compound	space group	case	theory	remark	surface formation energy [J/m^2]
NaIBr2	P6_3/mmc	(11-20) surface, film thickness 9.2 Å	PBEsol	-	0.09
Ca2GeS4	Fddd	(001) surface, 11.3 Å film	SevenNet-l3i5 (machine-learned potential)	-	0.37
RuIrNi2Al4	R-3m	(11-20) surface, film thickness 10.4 Å	PBEsol	-	1.87
SrGeSe3	C2/m	(001) surface, film thickness 4.7 Å	MS-B86bl	doubtful: it includes the strain energy of another functional's geometry	0.03
CrB-type manganese monoboride	-	(100) surface, film thickness 5.8 Å	PET-OMat-S (machine-learned potential)	-	3.27
Au2AgSn4	R-3m	(10-11) surface, film thickness 7.8 Å	r2SCAN	doubtful: the cells may differ in a second way, such as a distortion that only some of them made, so their differences needn't come from the stated change	0.46
ThNiSi	I41md	(110) surface, 4.3 Å film	r2SCAN+rVV10	-	1.75
RhIn2	Fm-3m	(111) surface, film thickness 14.5 Å	HSE06	doubtful: it includes the strain energy of another functional's geometry	0.90
Ir4Ni5	I4/mmm	(110) surface, 11.0 Å film	PET-OMat-S (machine-learned potential)	-	2.50
AgCd	Pm-3m	(110) surface, 14.1 Å film	PBEsol	-	0.85
CaY2Se4	Imma	(110) surface, 14.5 Å film	HSE06	-	0.39
MoO2	Fm-3m	(311) surface, 8.9 Å film	LDA	doubtful: it includes the strain energy of another functional's geometry	1.72
CsTaSBr4	C2	(100) surface, film thickness 16.9 Å	PBEsol	-	0.02
Co2Ge (dicobalt germanide)	Pnma	(100) surface, film thickness 7.4 Å	r2SCAN	-	1.42
CsCu5Se3	Pmma	(100) surface, film thickness 19.8 Å	PBEsol	-	0.49
CuZrP2	P4/nmm	(100) surface, 8.9 Å film	HSE06	doubtful: it includes the strain energy of another functional's geometry	1.55
ZrV3C4	R-3m	(11-20) surface, film thickness 7.5 Å	LDA	doubtful: it includes the strain energy of another functional's geometry	3.40
YCuSi	P-6m2	(11-20) surface, film thickness 4.1 Å	PET-OMat-S (machine-learned potential)	-	1.45
TaRu6Ga5	Cmmm	(010) surface, film thickness 19.2 Å	rMS-RPBEl	doubtful: it includes the strain energy of another functional's geometry	1.91
Cu3Al4	R-3m	(11-20) surface, film thickness 7.0 Å	PET-OMat-S (machine-learned potential)	-	1.15
Ti2Pt3Zn	C2/m	(100) surface, film thickness 4.1 Å	r2SCAN	-	1.87
Cu2SiSSe2	Cmc2_1	(100) surface, film thickness 5.7 Å	HSE06	-	0.14
CsTlTeSe2	C2/m	(010) surface, film thickness 10.7 Å	r2SCAN+rVV10	-	0.25
NiCu5Al6	Cmmm	(010) surface, film thickness 12.3 Å	PBEsol	-	1.01
ScPdAg	Cmcm	(001) surface, film thickness 10.7 Å	HSE06	doubtful: it includes the strain energy of another functional's geometry	1.35
Rb2TaCl6	Fm-3m	(111) surface, 11.5 Å film	r2SCAN	-	0.09
ScZnSn	Pnma	(010) surface, film thickness 4.3 Å	r2SCAN	-	1.06
TlCuHfS3	Cmcm	(110) surface, 7.1 Å film	vdW-DF3-opt2	doubtful: it includes the strain energy of another functional's geometry	0.65
ordered Cd0.5Hg0.5O	R-3m	(11-20) surface, film thickness 3.5 Å	SevenNet-l3i5 (machine-learned potential)	-	0.28
Ag3Al5	Cm	(010) surface, film thickness 7.3 Å	EAM (force field)	-	1.09
KBaHgSb	F-43m	(110) surface, film thickness 5.8 Å	r2SCAN	-	0.34
TiNiAl2	P4/mmm	(110) surface, film thickness 4.0 Å	MACE-MPA-0 (machine-learned potential)	-	1.66